The reaction Si-H* + W(NtBu)2(NMe2)2 → Si-NMe2* + WH(NtBu)2(NMe2) (ligand's swap with surface hydrogen) on H-terminated Si(100)-(2×1) with one H per dimer atom (1.18 nm² cell) was studied in r2SCAN+rVV10, where its TS bond length of the new Si-N bond equals 2.55 Å, its TS bond length of the new W-H bond equals 2.50 Å, its TS bond length of the scissile Si-H bond equals 1.51 Å and its TS bond length of the scissile W-N bond equals 2.05 Å.